r2SCAN+rVV10 with HSE06 band edges predicts that the Va(Se) defect in PdSe2 (P21/c) has a (0/-1) acceptor level above the valence band of 0.74 eV, a (0/-1) acceptor level below the conduction band of 0.30 eV, a (-1/-2) double acceptor level above the valence band of 1.00 eV and a (-1/-2) double acceptor level below the conduction band of 0.04 eV.
r2SCAN predicts that the (10-11) facet of Y5Sn3 (P63/mcm) (Y termination above Sn) has a shift of the outer Y atoms toward the vacuum, relative to the slab midplane of -0.37 Å.
r2SCAN predicts that the (100) facet of Ti3B2 (P4/mbm) (Ti termination above B) has a tensile surface stress τ averaged over in-plane directions of 1.7 N/m.
HSE06 predicts that the Hf(In) defect in ZnInGaO4 (R3m) (remark: further charges may be stable) has a (+1/0) donor level above the valence band of 3.00 eV and a (+1/0) donor level below the conduction band of 0.03 eV.
r2SCAN predicts that the (0001) surface of hexagonal MnNiGe (P63/mmc) (ending in half a plane of Mn over NiGe) has a local magnetic moment of the topmost Mn atoms of 4.04 Bohr magnetons.
r2SCAN with HSE06 band edges gives the Mo(V) defect in Zn4V2O9 (P21) (position 2a, x/a = 0.04, y/b = 0.7, z/c = 0.56) (remark: further charges may be stable) a (+1/0) donor level above the valence band of 3.09 eV and a (+1/0) donor level below the conduction band of 0.90 eV.
r2SCAN+rVV10 gives the (100) facet of FeC6H2O4N2·2H2O (P-1) (H (out of H2O) termination above HO (out of H2O) and O) a theoretical forbidden gap width at the crystal surface of 0.29 eV.
r2SCAN+rVV10 predicts that the random-alloy phase of CdZnSe (88.6% Cd) (P63mc) has a heat of formation of -0.73 eV per atom.